bare monoclinic HfO2(-111), C atom (bonded to 2 H and 2 C) of intact adsorbed EtCOOH, coverage 0.76 per nm² by PBEsol ΔSCF on r2SCAN+rVV10 geometries (remark: not checked against measurements; at best metastable, as a reacted form is lower; a bond of the surface opens) -> core-level C 1s binding-energy shift (relative to C bonded to 2 H and 2 C in gaseous EtCOOH) -1.36 eV
alpha-quartz silicon(IV) oxide (P3221), complex of zirconium substituting for silicon and the fluorine interstitial, charge 0, spin 1/2, about C1 symmetry, nucleus: O with 2 Si at 1.61 Å, 2.42 Å from the atom with the most spin by DD-PBE0 on HSE06 geometries -> isotropic ¹⁷O hyperfine coupling a -7.86 MHz, axial ¹⁷O hyperfine coupling b (A∥ = a + 2b) -6.65 MHz, quadrupole coupling eQVzz/h of ¹⁷O -4.59 MHz, net spin on the atom (in its Voronoi cell) 0.032 electrons